Within rev-vdW-DF2, the Al(CH$_{3}$)$_{2}$Cl* → Al(CH$_{3}$)Cl* + CH$_{3}$* step on a mixed Al/Ni-terminated NiAl(110) slab carrying 3.2 co-adsorbed PF$_{3}$ per nm² (cell cross-section 0.94 nm^2) (remark: this method missed its lab check on clean surfaces' barriers) is found to have an energy of the transition state relative to the gas-phase reactant of -0.52 eV and an energy of the transition state less that on the clean surface, both relative to the gas of 0.37 eV.
An S atom (in a molecule with no bond to the surface; bonded to H and C) of intact adsorbed PhSH on Ru(0001) with 1 ML of H in fcc sites (at a coverage of 0.99/nm²) was studied in r2SCAN on r2SCAN+rVV10 geometries, where its Bader charge of S (ground state) equals 0.12 e.